formula & space group & functional & remark & E_mix (ref. SiO2 and SnO2, both Fd-3m) [meV per atom] \\
\hline
ordered Sn0.75Si0.25O2 & P-4m2 & PBEsol & doubtful: the cell and its end members may not have kept one structure & 24.60 \\